| crystal | symmetry | method | DOS near EF (about ±0.4 eV) [states/eV per atom] |
|---|---|---|---|
| La2IrIn8 | Cmmm | GGA-PBEsol | 0.406 |